Simulation summary

| Formula | Space group | System | Functional | Remark | Result |
|---|---|---|---|---|---|
| Hf$_5$Te$_4$ | I4/m, tetragonal | (001) plane strained biaxially by +0.5% | BLYP | - | density of states N(E) averaged over approximately E$_F$ ± 0.2 eV 0.568 states/eV per atom |
| V$_2$GaSi | P6$_3$/mmc, hexagonal | - | r²SCAN | - | theoretical bandgap energy 0.00 eV |
| Sc$_4$In$_3$Te | Cmmm, orthorhombic | keeping the Sc$_4$Bi$_3$Te lattice | r²SCAN | - | density of states N(E) averaged over approximately E$_F$ ± 0.2 eV 0.809 states/eV per atom |
| WNb$_3$S$_4$Se$_2$Te$_2$ | P3m1, trigonal | - | PBEsol+DMFT | - | highest long-lived on-site d-electron moment in the paramagnetic (PM) phase 0.306 μ_B; largest unscreened (instantaneous) d-shell local moment 1.736 μ_B; mass enhancement factor 1.153 |
| TiWCo$_5$IrAl$_4$ | Pmmm, orthorhombic | - | MACE-MPA-0 (machine-learned potential) | - | lowest optical phonon frequency at Γ (imaginary shown as negative) -49.88 cm-1 |
| Zr2NiSbP | P63/mmc | - | r²SCAN | - | volume per atom 18.4 Å^3/atom |
| Ti$_2$FePtCo$_2$Al$_2$ | P$\bar{4}$m2, tetragonal | - | MS-B86bl | doubtful | E$_f$ -0.77 eV per atom |
| Pb$_3$SiO$_5$ | I4/mcm, tetragonal | - | HSE06 | - | theoretical bandgap energy 2.72 eV |
| carbon diselenide | P4$_2$/mnm, tetragonal | external pressure of 2 GPa | r²SCAN+rVV10 | - | lowest optical phonon frequency at Γ (imaginary shown as negative) 51.19 cm-1 |
| FeTi$_2$Si$_2$ | C2/m, monoclinic | (001) plane strained biaxially by -2% | PBEsol | - | density of states N(E) averaged over approximately E$_F$ ± 0.2 eV 0.528 states/eV per atom; elastic strain energy 14.15 meV/atom; mean in-plane stress σ$_∥$ (positive = tensile) -7.929 GPa |
| In$_2$Ga$_4$PSb$_5$ | Cm, monoclinic | - | r²SCAN | - | density 5.420 g/cm^3; average nearest-neighbor distance 2.591 Å; length of lattice vector a 22.65 Å; cell length b 4.361 Å; lattice parameter c 7.555 Å; cell angle beta (conventional cell) 109.5 degrees |
| chromium tritelluride | P2$_1$/m, monoclinic | - | PBEsol+DMFT | - | highest long-lived on-site d-electron moment in the paramagnetic (PM) phase 2.543 μ_B; largest unscreened (instantaneous) d-shell local moment 2.981 μ_B |